{"formula": "m-zirconia", "case": "Si_Zr–Si_Zr complex, charge state +1, total spin 1/2, approximate point group C1", "xc": "HSE06", "net spin magnetization summed over all O sites [electrons]": 1.03, "net spin magnetization summed over all Si sites [electrons]": -0.01, "net spin magnetization summed over all Zr sites [electrons]": -0.02}
{"formula": "rutile titanium dioxide", "sg": "P42/mnm", "case": "vanadium substituting for titanium, -1 charge state, total spin 1, close to D2h", "xc": "DD-PBE0 on HSE06 geometries", "net spin magnetization summed over all O sites [electrons]": 0.08, "net spin magnetization summed over all Ti sites [electrons]": 0.17, "net spin magnetization summed over all V sites [electrons]": 1.75}
{"formula": "bixbyite yttrium oxide", "case": "Sb_Y defect, q = +1, S = 1/2, 6-fold coordinated Y site with a mean O–Y distance of 2.28 Å, approximate C3 symmetry", "xc": "PBEsol on HSE06 geometries", "remark": "this charge is never the stable one", "net spin magnetization summed over all O sites [electrons]": 0.67, "net spin magnetization summed over all Sb sites [electrons]": 0.25, "net spin magnetization summed over all Y sites [electrons]": 0.09}
{"formula": "rutile tin dioxide", "sg": "P42/mnm", "case": "Zn_Sn–Ta_Sn complex, net charge 0, electron spin 1/2, roughly Cs local symmetry", "xc": "r²SCAN on HSE06 geometries", "net spin magnetization summed over all O sites [electrons]": 1.02, "net spin magnetization summed over all Sn sites [electrons]": -0.02, "net spin magnetization summed over all Ta sites [electrons]": 0.00, "net spin magnetization summed over all Zn sites [electrons]": 0.00}